| compound | case | method | Bader partial charge of rhenium [e] | atomic moment of rhenium by Hirshfeld analysis [Bohr magnetons] | total magnetic moment [Bohr magnetons] | minimum Re–O distance [angstrom] | minimum Re–C distance [angstrom] | minimum Re–N distance [angstrom] |
|---|---|---|---|---|---|---|---|---|
| single Re atom on freestanding graphene with an alternating N/O-substituted divacancy of 4 rim atoms | where it lands | r²SCAN+rVV10 | 1.51 | 2.28 | 3 | 1.94 | 2.00 | 2.06 |